InSbGeTe4 (R3m), sheet, 2 layers / rev-vdW-DF2 (remark: doubtful) / electron affinity (EA) 4.59 eV